At the HSE06 level, a (10-10) slab of NiCo5 (P-62m, #189) (t_film = 11.1 Å) shows a calculated band gap of 0.0 eV.
According to TPSSh, Hf substituting for Al in AlN (F-43m) (6.25% Hf) has a calculated largest gap near EF of 3.772 eV and a calculated energy gap between occupied and unoccupied states of 0.000 eV. As measured, undoped AlN (zinc blende, F-43m) has a band gap of 5.34 eV (indirect).
According to WC, a (10-10) slab of Cu2NiSr (R-3m, #166) (t_film = 4.7 Å) has a surface energy σ of 1.4 J/m2.
According to vdW-DF-cx, a (100) slab of Sc5SbTe4 (I4/m, #87) (t_film = 9.2 Å) (remark: doubtful: it includes the strain energy of another functional's geometry) has a surface energy σ of 0.8 J/m2.